Simulation summary

Calculations on LiFe2(PO4)2 (Cm) with r2SCAN+U yield a net magnetic moment of 0.0 μB per atom. Calculations on Fe2B2O5 (P-1, No. 2) with DFT (PBE) yield a net magnetic moment of 0.0 μB per atom. With DFT (PBE), we obtain for PtBe2 (I4/mmm, No. 139) a net magnetic moment of 0.0 μB per atom. Calculations on Ca2CrReO6 (R-3) with r2SCAN+rVV10 yield a net magnetic moment of 0.1 μB per atom. With DFT (PBE), we obtain for antifluorite Rb2Se (Fm-3m) a net magnetic moment of 0.0 μB per atom. Calculations on Tl3ErBr6 (C2, No. 5) with r2SCAN+rVV10 (remark: 4f moments left out) yield a net magnetic moment of 0.0 μB per atom. Calculations on Cs4Au3Br (Im-3m, No. 229) with DFT (PBE) yield a net magnetic moment of 0.0 μB per atom. With r2SCAN+rVV10, we obtain for Al2SnSe4 (Cccm, No. 66) a net magnetic moment of 0.0 μB per atom. With r2SCAN meta-GGA, we obtain for CuF3 (Pm-3m, No. 221) a net magnetic moment of 0.0 μB per atom. Calculations on double perovskite Ba2YNbO6 with DFT (PBE) yield a net magnetic moment of 0.0 μB per atom. Calculations on ErPdSn2 (Cmcm, No. 63) with DFT (PBE) (remark: 4f moments left out) yield a net magnetic moment of 0.0 μB per atom. With r2SCAN meta-GGA, we obtain for K4IrO4 (I4/m, No. 87) a net magnetic moment of 0.0 μB per atom. With r2SCAN+D3, we obtain for SbF3 (P63, No. 173) a net magnetic moment of 0.0 μB per atom. Calculations on RbK3S2 (Pn-3m) with r2SCAN+rVV10 yield a net magnetic moment of 0.0 μB per atom. Calculations on MnVO(AsO4) (C2/c, No. 15) with r2SCAN meta-GGA yield a net magnetic moment of 0.0 μB per atom. Calculations on Ni2In3 (P-3m1, No. 164) with DFT (PBE) yield a net magnetic moment of 0.0 μB per atom. Calculations on MnSe (P63/mmc, No. 194) with DFT (PBE) yield a net magnetic moment of 0.0 μB per atom. With DFT (PBE), we obtain for Rb3TaS4 (I-43m, No. 217) a net magnetic moment of 0.0 μB per atom. Calculations on EuV2As2 (I4/mmm, No. 139) with DFT (PBE) yield a net magnetic moment of 1.3 μB per atom. With r2SCAN meta-GGA, we obtain for La2Mn2GeO7 (P-421m, No. 113) a net magnetic moment of 0.0 μB per atom. With r2SCAN+rVV10, we obtain for BaFe2S3 (Cmcm, No. 63) a net magnetic moment of 0.0 μB per atom. Calculations on Cs3Pt3In (C2/m, No. 12) with DFT (PBE) yield a net magnetic moment of 0.0 μB per atom. With r2SCAN meta-GGA, we obtain for Rb2Sr(O2)2 (Fddd, No. 70) a net magnetic moment of 0.0 μB per atom. Calculations on Rb2CuAuCl6 (I4/mmm) with r2SCAN+rVV10 yield a net magnetic moment of 0.0 μB per atom.